DFT results

formula & system & method & remark & result \\
\hline
RuCp2 adsorbed on fluorinated rutile SnO2(110), with 4.7 terminal F and 4.7 bridging F per nm² & adsorbed without dissociation, 0.78/nm² & r2SCAN+rVV10 & the gap nearly closes, so it's sensitive to the cell and method & minimum nonbonded H(ads)···F(surf) distance 2.52 angstrom; largest change in Ru-C bond length on adsorption 0.044 angstrom \\
HCl adsorbed on Si(111), with one F on each top Si atom & coverage 0.87 per nm², intact & r2SCAN+rVV10 & an idealized termination & minimum nonbonded H(ads)···F(surf) distance 2.23 angstrom; largest change in Cl-H bond length on adsorption 0.002 angstrom \\
Mo(C6H6)2/β-Si3N4(0001) with 6.0 F nm⁻² and 6.0 NH nm⁻² & adsorbed without dissociation, 0.67/nm² & r2SCAN+rVV10 & - & minimum nonbonded H(ads)···F(surf) distance 2.32 angstrom; largest change in Mo-C bond length on adsorption 0.015 angstrom \\
atomic H adsorbed on fluorinated α-Al2O3(1-102), with 8.2 terminal F and 8.2 bridging F per nm² & surface coverage 0.82 /nm² & r2SCAN+rVV10 & the surface is metastable, as it has a lower form & minimum nonbonded H(ads)···F(surf) distance 2.74 angstrom \\